First-principles data

We ran HSE06 on Sn incorporated on the Hf sublattice in hafnon (hafnium silicate) (M_tot = 0 μ_B at q = 0, M_tot = 1 μ_B at q = -1) (remark: one charge is never the lowest (negative U)) and found that its ΔQ in the one-dimensional configuration coordinate diagram (0/-1) is 2.02 amu^½ Å and its max. atomic displacement, 0/-1 is 0.12 Å.
We ran HSE06 on In incorporated on the Hf sublattice in o-hafnium oxide (Pca2₁) (M_tot = 1 μ_B at q = 0, M_tot = 0 μ_B at q = -1) (remark: the same atoms are lower as another defect) and found that its ΔQ in the one-dimensional configuration coordinate diagram (0/-1) is 3.32 amu^½ Å and its max. atomic displacement, 0/-1 is 0.24 Å.